DFT results

formula, space group, method, result
orthorhombic Na₂CuSb, Cmcm, r2SCAN+rVV10, D_calc 4.01 g/cm³; energy relative to competing phases 36 meV atom⁻¹; E_coh per atom 2.65 eV per atom
rhombohedral SrHfAs₂, R3̄m, DFT (r2SCAN), D_calc 7.01 g/cm³; energy relative to competing phases -107 meV atom⁻¹; E_coh per atom 4.80 eV per atom; total DOS at the Fermi energy 0.10 per eV per atom
Rb2Sb4S7, P21/c, DFT (r2SCAN), D_calc 3.82 g/cm³; energy relative to competing phases 7 meV atom⁻¹; E_coh per atom 3.15 eV per atom
rhombohedral BSe (boron monoselenide), R3̄m, r2SCAN+D4, D_calc 4.57 g/cm³; energy relative to competing phases 12 meV atom⁻¹